Simulation summary

formula; system; theory; remark; transition-state energy relative to the gas-phase reactant [eV]
the reaction HI* → H* + I* on Ru(0001) precovered with 2.9 CH2CHCH2 per nm²; 1.02 nm² cell; rev-vdW-DF2; "this method missed its lab check on clean surfaces' barriers; any barrier to entering the layer is left out"; -0.60